Simulation summary

NaRuO3 (#62) was studied in HSE06 hybrid DFT, where its calculated Eg^dir equals 1.42 eV.